| crystal | space group | functional | result |
|---|---|---|---|
| PrSF | P4/nmm, #129 | r2SCAN + spin-orbit coupling | intrinsic carrier concentration at 900 K 3.4e+15 cm^-3 |
| Ag2HgSiSe4 | I-42m, #121 | HSE06 + spin-orbit coupling | intrinsic carrier concentration at 600 K 3.1e+15 cm^-3; intrinsic carrier concentration at 900 K 1.3e+17 cm^-3 |